Task: estimate the HSE06 (partly with r2SCAN force constants) + T-matrix and Boltzmann transport result for hafnium at the indium position (HfIn) in IGZO (ZnInGaO₄) in R3m, #160 (ordered model, charge +1, no free-carrier scattering, 1e20 defects/cm³, 300 K, relaxation-time approximation) (remark: the same calculation in r2SCAN missed its lab check on dopants that give free carriers; the defect's scattering is probably a little low; the real, disordered material conducts heat much less well).
Answer: phonon mean free path (MFP) at which cumulative κ reaches 50% of the total 170 nm